Calculated properties

| Formula | Space group | System | Method | Remark | Result |
|---|---|---|---|---|---|
| Ta2N (tantalum heminitride) | No. 162 | K diffusion by exchange with a vacancy, on Ta's site, paired with a vacancy of Ta | r2SCAN | not checked against measurements; activation energies built on it missed their lab check | Em in the (001) plane 5.15 eV; upper bound on the barrier to 3D long-range migration, Em 5.44 eV; energy of the highest solute–vacancy exchange transition state above the lowest-energy solute–vacancy pair 4.48 eV |
| HfZrO4 | Pc | Ga on Hf's site next to Sc on Hf's site, polar orthorhombic phase, Hf and Zr in alternate (001) planes, charge -1, spin 1/2, about C1 symmetry, nucleus: O with 1 Ga at 2.00 Å, 1 Zr at 2.34 Å and 1 Sc at 2.41 Å, with the most spin | HSE06 | this charge is never the stable one | isotropic ¹⁷O hyperfine constant A_iso -49.2 MHz; anisotropic ¹⁷O hyperfine coupling constant b (A∥ = a + 2b) -124 MHz; ¹⁷O CQ -13.4 MHz; asymmetry parameter of the electric-field-gradient (EFG) tensor 0.41; spin density integrated over the atom's Voronoi cell 0.834 electrons; s-projected spin magnetization within the atom's PAW sphere 0.012 electrons |
| monoclinic zirconium(IV) oxide | No. 14 | (C_O–Nb_Zr) defect complex, charge -2, spin 1/2, on the O site with 4 Zr at a mean 2.21 Å, about C1 symmetry, nucleus: O with 2 Zr at 2.03 to 2.12 Å and 1 Nb at 2.11 Å, 2.11 Å from the atom with the most spin | HSE06 | - | isotropic ¹⁷O hyperfine constant A_iso 3.63 MHz; anisotropic ¹⁷O hyperfine coupling constant b (A∥ = a + 2b) -2.00 MHz; ¹⁷O CQ -1.16 MHz; asymmetry parameter of the electric-field-gradient (EFG) tensor 0.75; spin density integrated over the atom's Voronoi cell 0.028 electrons; s-projected spin magnetization within the atom's PAW sphere -0.001 electrons |
| manganese adatom on tungsten (211) | - | - | transition-state theory on RPBE with PBEsol's prefactor | the same calculation in r2SCAN+rVV10 missed its lab check on barriers | k_hop per path along the easiest direction (T = 25 °C) 820000 s⁻¹; k_hop per path along the easiest direction (T = 100 °C) 1.8e+07 s⁻¹; k_hop per path along the easiest direction (T = 250 °C) 5.8e+08 s⁻¹; k_hop per path along the easiest direction (T = 400 °C) 4.1e+09 s⁻¹ |
| reaction Mo((CH3)3CNH)((CH3)3CN)N* → Mo((CH3)3CN)N* + (CH3)3CNH* on Mo/N-terminated β-Mo2N(001) | - | - | RPBE//rev-vdW-DF2 | - | activation energy from the adsorbed reactant 1.15 eV |
| the reaction Ti(CH3)2Cp2* → Ti(CH3)2(Cp)* + (Cp)* on Si/Ti-terminated Ti5Si3(0001) | - | - | harmonic transition-state theory on optB88-vdW//rev-vdW-DF2 | the same calculation in rev-vdW-DF2 missed its lab check on barriers; the program warned about an electronic state; the path may rise further; only an estimate, as no saddle converged | log10 of the rate constant of the forward reaction in s⁻¹ at 200 °C 8.6; log10 of the rate constant of the forward reaction in s⁻¹ at 300 °C 9.4; log10 of the rate constant of the forward reaction in s⁻¹ at 400 °C 9.9; log₁₀(k_−1/s⁻¹), reverse step, per site with θ = 1 for each reacting adsorbate, T = 300 °C -11.0; log10 of the reaction probability per gas-surface collision at 300 °C 0.0 |
| bare Ir(111) | - | C atom (bonded to 2 H, N and C; C-N 1.47 Å, C-C 1.52 Å; one of 3 alike) of intact adsorbed Zr(NEtMe)4, coverage 0.63 per nm² | r²SCAN+rVV10 | - | d_min(C–H) 1.10 Å; maximum C–H bond length 1.12 Å; height h above the top non-H atom of the adsorbate-free slab 2.7 Å |
| diamond cubic elemental silicon | - | point defect Cu_i, neutral, 1 unpaired electron, 1e20 defects/cm³ | PBEsol (partly with r²SCAN force constants) + T-matrix and Boltzmann transport | the same calculation in r2SCAN missed its lab check; leaves out scattering by the defect's spin or reorientation; sensitive to a small gap between the defect's levels | average rate of phonon scattering by defects at 1 THz 0.49 ns⁻¹; average rate of phonon scattering by defects at 1.5 THz 14 ns⁻¹; average rate of phonon scattering by defects at 2 THz 370 ns⁻¹; average rate of phonon scattering by defects at 3 THz 34 ns⁻¹; average rate of phonon scattering by defects at 4 THz 52 ns⁻¹; average rate of phonon scattering by defects at 6 THz 67 ns⁻¹ |